{"compound": "h-BN", "space_group": "P6_3/mmc, #194", "system": "B-on-N antisite, charge +1, S = 1/2, close to C1 site symmetry, experimental lattice parameters", "method": "PBEsol on HSE06 geometries", "remark": "the state is in doubt", "net spin on all the B atoms [electrons]": 0.75, "net spin on all the N atoms [electrons]": 0.25}